DFT results

Compound & System & Functional & Remark & Mo 3d5/2 core-electron binding energy (CEBE) from EF on a scale anchored to one measured line [eV] & Molybdenum 3d5/2 core-electron binding energy shift (ΔCEBE) from the same level in the substrate [eV] & Initial-state component of the Mo 3d5/2 binding energy shift with respect to the substrate line [eV] & Mo 3d5/2 final-state shift vs. the substrate line [eV] \\
\hline
Mo(110), with half a layer of O in threefold hollows (2×1) & surface Mo atom (bonded to H, O and 10 Mo, and to Ge of the adsorbate; 1.1 Å below the adsorbate-free surface's top heavy atom; one of 2 alike) beside reacted GeH4 (split into GeH3 (on Mo) and H (on Mo)), coverage 0.89 per nm² & r2SCAN ΔSCF on r2SCAN+rVV10 geometries & its lab check passed, but had no case like this; other products may be lower & 228.03 & 0.14 & 0.22 & -0.08 \\